Calculated properties

ordered Rb₀.₅K₀.₅Cl (R3̄m) by PET-OMat-S+D3(BJ) (machine-learned potential) -> atomic volume 33.2 A^3/atom
K₂HN (R3m) by DFT (PBE) -> atomic volume 21.6 A^3/atom